| crystal | space group | case | functional | remark | result |
|---|---|---|---|---|---|
| gallium zinc oxide (amorphous, 1 Ga per 5 Zn) | - | Zn atom (with a share of the trapped electrons; neighbours O at 1.92, 1.99 and 2.26 Å; nearest metal Zn at 2.49 Å; 3.47 Å from the defect) at interstitial H (charge -1; as a hydroxyl; nearest metals Zn at 2.4 Å, Zn at 2.4 Å, Zn at 2.5 Å, Ga at 2.6 Å and Zn at 2.8 Å) | HSE06 ΔSCF on r2SCAN geometries | not checked against measurements; a learned potential made the glass; metals trap two of the electrons, and in HSE06 such forms are almost never as stable as charge +1; without the cell's charged background, about 0.2 eV higher per unit of positive charge | core-level Zn 2p binding-energy shift (relative to its element's mean in the defect-free film) -0.09 eV |
| amorphous mixed oxide of indium, gallium and zinc in the atomic proportions 2:1:3 | - | Zn atom (neighbours O at 1.97, 1.97, 1.98 and 2.11 Å; nearest metal Ga at 2.95 Å), defect-free, quenched sample 3 | r2SCAN ΔSCF | not checked against measurements; a learned potential made the glass | core-level Zn 2p binding-energy shift (relative to its element's mean in the defect-free film) -0.03 eV |
| zinc-blende ZnS | F-43m | Ag-vacancy pair (Ag(Zn)–v(S)), charge +1, atom: Zn with 3 S at 2.24 to 2.26 Å, 2.9 Å from the defect | PBEsol ΔSCF on r2SCAN geometries | such values missed their lab check, which had only other elements | core-level Zn 2p binding-energy shift (relative to the perfect crystal) 1.00 eV |
| amorphous mixed oxide of indium, gallium and zinc in the atomic proportions 5:1:6 | - | Zn atom (neighbours O at 1.96, 2.03 and 2.03 Å; H at 1.68 Å; nearest metal Zn at 2.87 Å; 1.68 Å from the defect) at two interstitial H from a split H2 (charge 0; as one H on metal and a hydroxyl; the metals nearest to either H are Zn at 1.7 Å, Zn at 1.8 Å, In at 2.7 Å, Zn at 2.7 Å and Zn at 2.7 Å) | LAK ΔSCF on r2SCAN geometries | not checked against measurements; a learned potential made the glass | core-level Zn 2p binding-energy shift (relative to its element's mean in the defect-free film) 0.22 eV |
| amorphous mixed oxide of indium, gallium and zinc in the atomic proportions 1:1:2 | - | Zn atom (neighbours O at 1.94, 1.94 and 2.03 Å; H at 1.76 Å; nearest metal In at 3.08 Å; 1.76 Å from the defect) at an O vacancy holding two H (charge +2; as one H on metal and a hydroxyl; the missing O was bonded to 2 In and 2 Zn; nearest metals Zn at 1.9 Å, In at 2.2 Å, In at 2.5 Å, Zn at 2.6 Å and Ga at 3.3 Å) | HSE06 ΔSCF on r2SCAN geometries | not checked against measurements; a learned potential made the glass; without the cell's charged background, about 0.2 eV higher per unit of positive charge | core-level Zn 2p binding-energy shift (relative to its element's mean in the defect-free film) 0.41 eV |
| gallium zinc oxide (amorphous, 1 Ga per 1 Zn) | - | Zn atom (with a share of the trapped electrons; neighbours O at 1.95 and 2.10 Å; nearest metal Zn at 2.48 Å; 1.43 Å from the defect) at an O vacancy (charge 0; the missing O was bonded to 1 Ga and 3 Zn; nearest metals Zn at 1.4 Å, Zn at 1.8 Å, Zn at 2.1 Å, Ga at 2.2 Å and Ga at 3.5 Å) | HSE06 ΔSCF on r2SCAN geometries | not checked against measurements; a learned potential made the glass | core-level Zn 2p binding-energy shift (relative to its element's mean in the defect-free film) -0.01 eV |
| indium zinc oxide (amorphous, 1 In per 2 Zn) | - | Zn atom (with a share of the trapped electrons; neighbours O at 1.98, 2.02 and 2.06 Å; nearest metal In at 2.71 Å; 1.79 Å from the defect) at an O vacancy with one H 3.9 Å away (charge -1; as H on metal; the missing O was bonded to 1 In and 3 Zn; the metals nearest to the vacant site are In at 1.7 Å, Zn at 1.8 Å, In at 2.4 Å, In at 2.5 Å and Zn at 3.2 Å) | HSE06 ΔSCF on r2SCAN geometries | not checked against measurements; a learned potential made the glass; it may ionize in a larger cell; metals trap two of the electrons, and in HSE06 such forms are almost never as stable as charge +1; includes a lasting rearrangement of the glass; without the cell's charged background, about 0.2 eV higher per unit of positive charge | core-level Zn 2p binding-energy shift (relative to its element's mean in the defect-free film) 0.13 eV |
| sapphire (Al2O3) | - | La-Zn pair (La(Al)–Zn(Al)), charge -1, atom: Zn with 6 O at 1.91 to 2.27 Å, part of the defect | r2SCAN ΔSCF | such values missed their lab check, which had only other elements | core-level Zn 2p binding-energy shift (relative to Zn on Al's site at charge -1) 0.13 eV; initial-state part of the Zn 2p shift (relative to Zn on Al's site at charge -1) 0.18 eV; final-state (screening) part of the Zn 2p shift (relative to Zn on Al's site at charge -1) -0.05 eV |
| gallium zinc oxide (amorphous, 1 Ga per 2 Zn) | - | Zn atom (neighbours O at 1.94, 2.03, 2.04 and 2.47 Å; H at 1.60 Å; nearest metal Zn at 2.92 Å; 1.6 Å from the defect) at interstitial H (charge -1; as H on metal; nearest metals Zn at 1.6 Å, Zn at 2.0 Å, Zn at 2.4 Å, Ga at 2.5 Å and Ga at 2.9 Å) | r2SCAN ΔSCF | not checked against measurements; a learned potential made the glass; usually not the lowest form at this charge; includes a lasting rearrangement of the glass; without the cell's charged background, about 0.2 eV higher per unit of positive charge | core-level Zn 2p binding-energy shift (relative to its element's mean in the defect-free film) -0.12 eV |
| amorphous mixed oxide of indium, gallium and zinc in the atomic proportions 1:3:6 | - | Zn atom (with a share of the trapped electrons; neighbours O at 1.96, 2.07 and 2.26 Å; nearest metal Zn at 2.45 Å; 1.64 Å from the defect) at an O vacancy (charge 0; the missing O was bonded to 4 Zn; nearest metals Zn at 1.6 Å, Zn at 1.8 Å, Zn at 1.8 Å, Zn at 2.9 Å and Zn at 3.1 Å) | r2SCAN ΔSCF | not checked against measurements; a learned potential made the glass | core-level Zn 2p binding-energy shift (relative to its element's mean in the defect-free film) 0.44 eV |
| amorphous mixed oxide of indium, gallium and zinc in the atomic proportions 2:3:1 | - | Zn atom (neighbours O at 1.93, 1.95 and 2.18 Å; H at 1.60 Å; nearest metal Zn at 2.82 Å; 1.6 Å from the defect) at interstitial H (charge -1; as H on metal; nearest metals Zn at 1.6 Å, Zn at 1.8 Å, In at 2.6 Å, Ga at 3.1 Å and Ga at 3.4 Å) | r2SCAN ΔSCF | not checked against measurements; a learned potential made the glass; usually not the lowest form at this charge; includes a lasting rearrangement of the glass; without the cell's charged background, about 0.2 eV higher per unit of positive charge | core-level Zn 2p binding-energy shift (relative to its element's mean in the defect-free film) 0.70 eV |
| amorphous mixed oxide of indium, gallium and zinc in the atomic proportions 1:1:4 | - | Zn atom (neighbours O at 1.94 and 1.95 Å; H at 1.75 Å; nearest metal Zn at 2.67 Å; 1.56 Å from the defect) at an O vacancy holding one H (charge -1; as H on metal; the missing O was bonded to 1 In and 2 Zn; nearest metals Zn at 1.6 Å, Zn at 1.8 Å, In at 1.8 Å, In at 2.8 Å and Zn at 2.8 Å) | r2SCAN ΔSCF | not checked against measurements; a learned potential made the glass; metals trap two of the electrons, and in HSE06 such forms are almost never as stable as charge +1; without the cell's charged background, about 0.2 eV higher per unit of positive charge | core-level Zn 2p binding-energy shift (relative to its element's mean in the defect-free film) 0.40 eV |
| amorphous In-Zn oxide (In:Zn = 1:3) | - | Zn atom (with a share of the trapped electrons; neighbours O at 1.98, 2.01 and 2.08 Å; nearest metal In at 2.68 Å; 1.86 Å from the defect) at an O vacancy holding one H (charge -1; as H on metal; the missing O was bonded to 1 In and 3 Zn; nearest metals Zn at 1.9 Å, Zn at 2.0 Å, Zn at 2.1 Å, In at 2.2 Å and Zn at 3.1 Å) | LAK ΔSCF on r2SCAN geometries | not checked against measurements; a learned potential made the glass; it may ionize in a larger cell; metals trap two of the electrons, and in HSE06 such forms are almost never as stable as charge +1; without the cell's charged background, about 0.2 eV higher per unit of positive charge | core-level Zn 2p binding-energy shift (relative to its element's mean in the defect-free film) -0.27 eV |
| amorphous HfO2 on amorphous InGaZnO4 | - | Zn atom (bonded to 4 O at 1.92 to 2.07 Å; 3.6 Å from the defect's centre; 1.2 Å into the amorphous HfO2 from the interface) at an O vacancy (charge +2; 2.4 Å into the amorphous InGaZnO4 from the interface) in a stack | PBEsol ΔSCF on HSE06 geometries | atoms' shifts narrowly missed their lab check; one small model of the interface; includes a wider rearrangement of the stack; atoms move off their sites | core-level Zn 2p binding-energy shift (relative to the same atom without the defect) 0.39 eV; initial-state part of the Zn 2p shift (relative to the same atom without the defect) 0.46 eV; final-state (screening) part of the Zn 2p shift (relative to the same atom without the defect) -0.07 eV |
| non-crystalline HfO2 layer over a non-crystalline In3GaZn2O8 underlayer | - | Zn atom (bonded to 4 O at 1.91 to 2.07 Å; 2.1 Å from the defect's centre; 5.4 Å into the amorphous In3GaZn2O8 from the interface) at an O vacancy (charge 0; 4.0 Å into the amorphous In3GaZn2O8 from the interface) in a stack | PBEsol ΔSCF on HSE06 geometries | atoms' shifts narrowly missed their lab check; one small model of the interface; includes a wider rearrangement of the stack; atoms move off their sites; the defect has rebonded away from its first site | core-level Zn 2p binding-energy shift (relative to the same atom without the defect) 0.50 eV; initial-state part of the Zn 2p shift (relative to the same atom without the defect) 0.70 eV; final-state (screening) part of the Zn 2p shift (relative to the same atom without the defect) -0.20 eV |
| gallium zinc oxide (amorphous, 2 Ga per 1 Zn) | - | Zn atom (with a share of the trapped electrons; neighbours O at 1.89, 1.98 and 2.48 Å; nearest metal Ga at 2.30 Å; 4.29 Å from the defect) at an O vacancy holding one H (charge -1; as H on metal; the missing O was bonded to 3 Ga; nearest metals Ga at 1.5 Å, Ga at 2.0 Å, Zn at 2.7 Å, Ga at 2.8 Å and Zn at 3.4 Å) | r2SCAN ΔSCF | not checked against measurements; a learned potential made the glass; metals trap two of the electrons; without the cell's charged background, about 0.2 eV higher per unit of positive charge | core-level Zn 2p binding-energy shift (relative to its element's mean in the defect-free film) -0.40 eV |